DFT results

Sc₂TeSe (P-6m2) / PET-OMat-S (machine-learned potential) / bulk modulus K 68 GPa
Sr₃SnSe₄ (strontium tin selenide) (Cmmm) / r2SCAN meta-GGA / bulk modulus K 47 GPa
Co-Ru-Ag compound CoRuAg (I4mm) / DFT (PBEsol) / bulk modulus K 201 GPa
Y₃AuAl₃Si₂ (yttrium gold aluminum silicide) (P-62m) / DFT (PBEsol) / bulk modulus K 96 GPa